First-principles data

| compound | symmetry | method | result |
|---|---|---|---|
| Li5SbS4Cl2 | Amm2 | r2SCAN shifted to the HSE06 gap | direct optical absorption onset E<sub>onset</sub> at 1 μm⁻¹ 3.49 eV; calculated energy difference ΔE (absorption onset minus band gap) 0.19 eV; direct optical absorption onset E<sub>onset</sub> at 10 μm⁻¹ 3.70 eV; direct absorption coefficient at 589 nm 0.00 per μm; ideal PCE at 0.5 μm absorber thickness (direct transitions only) 1.3 % |
| Ba<sub>2</sub>Au<sub>2</sub>Zn<sub>15</sub> | R-3m, no. 166 | r2SCAN meta-GGA | cell volume per atom 17.8 A^3/atom |
| ZnTi(SO4)3 | R3c | r2SCAN meta-GGA | rate of change of the band gap with pressure 67.1 meV/GPa; calculated derivative of the band gap with respect to ln V -4.05 eV; calculated dE_g^dir/d ln V -3.98 eV; hydrostatic bulk modulus 60.4 GPa |
| DyCuSi | P6<sub>3</sub>/mmc, no. 194 | r2SCAN meta-GGA | 5d-projected local density of states at the Fermi level per eV per dysprosium atom 0.71; 3d-projected local density of states at the Fermi level per eV per copper atom 0.077; 3p-projected local density of states at the Fermi level per eV per silicon atom 0.17 |
| CrRh<sub>5</sub>Cu<sub>2</sub> | I4/mmm, no. 139 | r2SCAN meta-GGA | bulk resistivity times mean free path along the axis where the product is largest 9.15 ×10⁻¹⁶ Ω m²; spin polarisation of the current 24 % |
| Sc6CoGa2 | P-62m | r2SCAN meta-GGA | volume-normalised absorption cross-section of a small spherical particle in water over 400–700 nm 18 μm²/μm³; volume-normalised absorption cross-section of a small spherical particle in water over 700–1350 nm 5.9 μm²/μm³ |
| NaAcI<sub>4</sub> | C2/m, no. 12 | r2SCAN+rVV10 | effective hole mass along a direction 6° from the a axis 0.64 m₀; hole effective mass at 6° from the normal to the ab plane 4.3 m₀; hole effective mass along b 6.6 m₀ |
| SrIrIn<sub>2</sub>Ga<sub>2</sub> | Pmma, no. 51 | r2SCAN meta-GGA | V<sub>zz</sub> at the Sr nucleus 4.18 ×10²¹ V/m²; electric field gradient asymmetry η at the strontium nucleus 0.80; magnitude of the Sr quadrupole coupling constant 30.8 MHz; max. NQR freq. (Sr) 4.86 MHz; V<sub>zz</sub> at the In nucleus 9.14 ×10²¹ V/m²; electric field gradient asymmetry η at the indium nucleus 0.12 |
| YCo<sub>4</sub>Al | P-6m2, no. 187 | r2SCAN meta-GGA | interband imaginary permittivity ε″ at 3 eV 9.8; interband imaginary permittivity ε″ at 5 eV 7.4 |
| Pd4GaAs | Pnma | r2SCAN meta-GGA | bulk resistivity times mean free path along the axis where the product is largest 28.3 ×10⁻¹⁶ Ω m² |
| BaCa<sub>3</sub>Pd<sub>8</sub> | P3m1, no. 156 | r2SCAN meta-GGA | average interband dielectric loss factor ε″ over the 800–2500 nm band 32 |
| BaGeP<sub>2</sub> | C2/c, no. 15 | r2SCAN+rVV10 shifted to the HSE06 gap | refractive index extrapolated to infinite wavelength 2.97; optical dielectric constant 8.83; refractive index n (λ = 589 nm) 3.45; double refraction at long wavelengths 0.004; double refraction for 589 nm light 0.056; direct optical absorption onset E<sub>onset</sub> at 1 μm⁻¹ 2.01 eV |